Crystal & Case & Method & Remark & Charge transition level ε(0/-2) relative to the VBM at +2% biaxial strain in the (001) plane, most favorable defect orientation [eV] \\
\hline
diamond-cubic Ge & F–In complex (F(i)–In(Ge)), energetically preferred configuration in each charge state & HSE06 & the pair may not be bound; it may have changed its form; a charge isn't stable at this strain & 0.464 \\